Calculated properties

intermetallic Li₂AuBi (P3̄m1) was studied in r²SCAN, where its B0 equals 38 GPa. intermetallic BaHgPb (P6₃/mmc) was studied in r²SCAN, where its B0 equals 32 GPa.